{"compound": "α-quartz SiO2", "space_group": "P3221", "system": "Ga on Si's site next to Mg on Si's site, charge -1", "method": "r2SCAN", "O Bader charge (one atom, 4.6 Å from the defect center) [e]": -1.64}